DFT results

formula; space group; theory; remark; result; measured
yttrium disilicide (101̄1) [P6/mmm] grown on barium triselenide (101) [P4̄2₁m]; -; r²SCAN+rVV10; this method failed a lab check: work of separation; interfacial work of separation 0.894 J/m²; -
vertical lanthanum oxybromide/tungsten disulfide heterostructure of monolayers; -; r²SCAN+rVV10 with HSE06 band edges; -; Ec(LaOBr) - Ec(WS₂) 1.43 eV; -
Y₃TaO₇(100) [C222₁] grown on lead selenide (110) [Fm3̄m]; -; r²SCAN+rVV10; -; "interfacial work of separation 0.793 J/m²; shortest film–substrate distance 2.17 angstrom; interface dipole potential -1.79 eV"; -
MgBa₂AsP; Cmc2₁; r²SCAN; -; mean atomic volume 31.6 Å^3/atom; -
Fm-3m Ag(111) on P63mc ZnS(0001)A [4H polytype]; -; r²SCAN+rVV10; -; "shortest film–substrate distance 2.45 angstrom; interface dipole potential -0.488 eV"; -
ordered Mg₀.₅Zn₀.₅Se; I4̄2d; HSE; -; "Nv*K* (electrons, HSE06) 1; me* (HSE06, lightest direction) 0.18 m_e; largest principal electron effective mass (HSE06) 0.18 m_e; minimum vertical separation between the two lowest conduction bands near the CBM (HSE06) 0.93 eV; assured electron Fermi-surface complexity factor Nv*K* at the HSE06 level 1; assured DOS mass md* for electrons from HSE06 0.18 m_e"; -
Fm-3m PtIn2(111) on Fm-3m Cu(111); -; r²SCAN+rVV10; -; "interfacial work of separation 2.06 J/m²; shortest film–substrate distance 2.60 angstrom; ΔΦ (PtIn₂ relative to Cu) -0.800 eV"; -
cesium hexachloroplumbate(IV) (111) [Fm3̄m] grown on silicon(100) [Fd3̄m], fit 3; -; r²SCAN+rVV10; -; "interfacial work of separation 1.63 J/m²; shortest film–substrate distance 2.09 angstrom; interface dipole potential 0.197 eV"; -
tungsten mononitride (0001) [P6̄m2] grown on magnesium fluoride (100) [P4₂/mnm]; -; r²SCAN+rVV10; -; "shortest film–substrate distance 2.04 angstrom; interface dipole potential 0.149 eV"; -
In₀.₃₇₅Ga₀.₆₂₅As₀.₁₈₇₅P₀.₈₁₂₅/In₀.₂₅Al₀.₇₅As₀.₆₂₅P₀.₃₇₅ (substrate: In₀.₅Al₀.₅P(001)); -; HSE06+SOC; -; "Ec(In₀.₂₅Al₀.₇₅As₀.₆₂₅P₀.₃₇₅) - Ec(In₀.₃₇₅Ga₀.₆₂₅As₀.₁₈₇₅P₀.₈₁₂₅) 0.0649 eV; Ev(In₀.₃₇₅Ga₀.₆₂₅As₀.₁₈₇₅P₀.₈₁₂₅) - Ev(In₀.₂₅Al₀.₇₅As₀.₆₂₅P₀.₃₇₅) 0.189 eV; theoretical energy gap of In₀.₃₇₅Ga₀.₆₂₅As₀.₁₈₇₅P₀.₈₁₂₅ 1.71 eV; theoretical energy gap of In₀.₂₅Al₀.₇₅As₀.₆₂₅P₀.₃₇₅ 1.97 eV"; -
titanium trialuminide (001) [I4/mmm] grown on gallium antimonide (100) [F4̄3m]; -; r²SCAN+rVV10; this method failed a lab check: work of separation; interfacial work of separation 2.38 J/m²; -
strontium fluoride (110) [Fm3̄m]/barium dititanate (101̄) [C2] heterointerface; -; r²SCAN+rVV10 with HSE06 band edges; -; "Ev(SrF₂) - Ev(BaTi₂O₅) -2.82 eV; Ec(SrF₂) - Ec(BaTi₂O₅) 2.68 eV"; -
carbon(110) [Fd3̄m] grown on molybdenum trioxide (100) [Pnma]; -; r²SCAN+rVV10; -; "interfacial work of separation 0.351 J/m²; shortest film–substrate distance 1.39 angstrom"; -
Bi(0001) on YVO4(100) (zircon structure); -; r²SCAN+rVV10; this method failed a lab check: a work of adhesion's change between two substrates; "interfacial work of separation 0.330 J/m²; W_adh (upper limit 2 × metal surface energy) 0.332 J/m²"; -
HfRu on amorphous ZrO2; -; r²SCAN with HSE06 band edges; "a learned potential made the glass; doubtful"; barrier height ΦBp 4.04 eV; -
aluminum(111) [Fm3̄m] grown on Ba₃P₂O₈(0001) [R3̄m]; -; r²SCAN+rVV10; this method failed a lab check: work of separation; interfacial work of separation 0.323 J/m²; -
α-quartz-type gallium orthoarsenate; -; r²SCAN; -; "mass per unit volume 4.20 g/cm^3; energy above the lowest-energy combination of other phases -60 meV atom⁻¹; cohesive energy 4.50 eV per atom"; density = 4.2 g/cm³ (hexagonal)
lithium bromide (100) [Fm3̄m]/rubidium fluoride (100) [Fm3̄m] heterointerface; -; r²SCAN+rVV10 with HSE06 band edges; -; "Ev(LiBr) - Ev(RbF) 1.59 eV; Ec(LiBr) - Ec(RbF) -0.0174 eV"; -
silver(100) [Fm3̄m] grown on Rb₂PtS₂(011) [Immm]; -; r²SCAN+rVV10; -; "shortest film–substrate distance 2.80 angstrom; interface dipole potential 2.34 eV"; -
copper niobium sulfide (110) [P4̄3m]/gallium arsenide (110) [F4̄3m] heterointerface; -; r²SCAN+rVV10 with HSE06 band edges; -; "Ev(Cu₃NbS₄) - Ev(GaAs) -0.785 eV; Ec(Cu₃NbS₄) - Ec(GaAs) 0.488 eV"; -
calcium sulfide (100) [Fm3̄m]/gallium arsenide (100) [F4̄3m] heterointerface; -; r²SCAN+rVV10 with HSE06 band edges; -; "Ev(CaS) - Ev(GaAs) -1.95 eV; Ec(CaS) - Ec(GaAs) 0.139 eV"; -
calcium squarate (CaC₄O₄); I4₁/amd; r²SCAN+rVV10; -; mean atomic volume 13.3 Å^3/atom; -
indium(101)/Mo-terminated molybdenum monocarbide (0001) (tungsten carbide structure) interface; -; r²SCAN+rVV10; -; "interfacial work of separation 2.85 J/m²; W_adh (upper limit 2 × metal surface energy) 1.03 J/m²; equilibrium wetting angle θeq 0 deg; interlayer distance at the interface 2.40 angstrom"; -
barium hexafluorogermanate (112̄0) [R3̄m] grown on SrCuAs(0001) [P6₃/mmc]; -; r²SCAN+rVV10; -; "interfacial work of separation 1.12 J/m²; shortest film–substrate distance 2.29 angstrom; interface dipole potential 0.903 eV"; -